Q: What does r2SCANh give for In2WO6 [P321, #150]?
A: The calculated energy band gap is 4.06 eV.

Q: What does r2SCAN meta-GGA give for the (10-15) surface of Hf7B10N2 [P-6m2]?
A: The surface energy is 2.91 J m⁻².

Task: estimate the r2SCAN meta-GGA result for RbSc4Zr2B10O2 [P-6m2, #187].
Answer: G 144 GPa and tensile modulus 340 GPa

Q: What does r2SCAN meta-GGA give for Hf2Sn2C [P-3m1, #164] (remark: the magnetic order is undecided)?
A: The site magnetic moment (max.) is 0.06 μB, the saturation magnetic polarisation Js is 0.04 T, the absolute DOS spin polarization at EF is 35 % and the energy change from FM to the most stable non-FM ordering is 1.6 meV per magnetic atom.

Task: estimate the HSE06 hybrid DFT result for MgPH [P21/m].
Answer: calculated minimum direct band gap 3.10 eV, theoretical density 1.79 g cm⁻³ and decomposition energy (negative if stable) 29 meV atom⁻¹

Task: estimate the HSE06 hybrid DFT result for Hf3O3N2 [Cmc21].
Answer: calculated minimum direct band gap 4.62 eV

Task: estimate the learned potential, on a structure that it relaxed and DFT didn't result for a (0001) slab of Pt9Au6B2 [P31m, #157] (slab: large).
Answer: MLIP adsorption energy of C (MLIP-relaxed structure, no DFT relaxation) 4.81 eV, adsorption energy of CH3 predicted by a machine-learned interatomic potential on its own optimized structure, with no DFT optimization 0.99 eV and machine-learning force field (MLFF) ΔE_ads(C) − ΔE_ads(CH3) after MLFF relaxation with no DFT refinement 3.82 eV

Q: What does r2SCAN meta-GGA give for Y4Al3Cr3F30 [R-3, #148]?
A: The theoretical density is 3.53 g cm⁻³, the decomposition energy (negative if stable) is 38 meV atom⁻¹ and the E_coh per atom is 5.45 eV/atom.

Q: What does r2SCAN+U+rVV10 give for Cu2Si2O5 [P2/c]?
A: The calculated minimum direct band gap is 2.75 eV.

Q: What does r2SCAN meta-GGA give for a (010) slab of wurtz-stannite Cu2HgSiS4?
A: The valence band maximum below the vacuum level is 5.28 eV.

Q: What does r2SCAN meta-GGA give for ZnSnP2 [P-4m2, #115]?
A: The G is 44 GPa and the tensile modulus is 110 GPa.

Q: What does r2SCAN meta-GGA give for the (010) surface of La3InTe2 [Cmcm] (remark: on the first side of (010), next to La)?
A: The ΔE‡_diss from CH4(g) (r²SCAN) is 1.58 eV, the DFT-r2SCAN reaction barrier for CH4 dissociation from the adsorbed molecular precursor is 1.73 eV, the energy of the CH4 dissociation transition state with the r2SCAN functional is 1.58 eV and the E_ads(dissociated CH4, adjacent fragments, r2SCAN) is 0.48 eV.

Task: estimate the r2SCAN meta-GGA result for a (111) slab of Li7Zn4InSi4S16 [P2, #3] (remark: perhaps lowered by a distortion).
Answer: surface energy 0.29 J m⁻²

Task: estimate the r2SCAN meta-GGA result for a (011) slab of Sr8InSn7O24 [P-1, #2].
Answer: surface energy 1.36 J m⁻²

Q: What does HSEsol give for K24Bi7AuCl48 [P-1, #2]?
A: The calculated band-gap energy (incl. SOC) is 2.09 eV, the theoretical density is 2.86 g cm⁻³ and the decomposition energy (negative if stable) is 14 meV atom⁻¹.

Task: estimate the r2SCAN meta-GGA result for a (001) slab of KCuHfSe3 [P21/m, #11].
Answer: valence band maximum below the vacuum level 4.85 eV

Q: What does r2SCAN+rVV10 give for In4Sb2Te3 [Imm2, #44]?
A: The calculated energy band gap is 0.37 eV.

Q: What does r2SCANh give for YAgBi22Al8O48 [P1, #1]?
A: The V/N is 15.3 Å3/atom.

Task: estimate the r2SCAN meta-GGA result for Ba3W2O9 [R-3c, #167].
Answer: theoretical density 7.35 g cm⁻³, decomposition energy (negative if stable) -2 meV atom⁻¹ and E_coh per atom 6.30 eV/atom

Task: estimate the HSE06 hybrid DFT result for Li4Mg2Bi2Se [P-3m1, #164].
Answer: calculated energy band gap 1.47 eV

Task: estimate the r2SCAN meta-GGA result for K3W4O12 [Im-3m].
Answer: G 142 GPa and tensile modulus 355 GPa

Task: estimate the r2SCAN meta-GGA result for TiTa2Si6 [C222, #21].
Answer: theoretical density 7.47 g cm⁻³, decomposition energy (negative if stable) -8 meV atom⁻¹ and DOS(EF) 0.21 per eV per atom

Q: What does r2SCAN meta-GGA give for HfTi2O6 [Fddd, #70]?
A: The V/N is 12.3 Å3/atom.

Q: What does r2SCAN meta-GGA give for LiNiSn [Pmmn, #59]?
A: The G is 37 GPa and the tensile modulus is 98 GPa.